Computed values

When a slab cut parallel to the (001) plane of Mg2 O3 Zn1 (about 13 Å thick ({100} on the underlying cubic axes)) is calculated with HSE06+BSE, the lowest direct exciton binding energy is 0.761 eV and the spectral position of the lowest-energy bright exciton is 3.415 eV.